Calculations on the magnesium zinc nitride MgZn$_2$N$_2$ in P-3m1 with r2SCAN yield an a of 3.311 Å, a cell length c of 5.728 Å, a D$_{calc}$ of 5.589 g/cm^3, a mean nearest-neighbour distance of 2.083 Å, a minimum first-shell distance around Zn of 2.021 Å and a maximum first-shell bond length around zinc of 2.021 Å.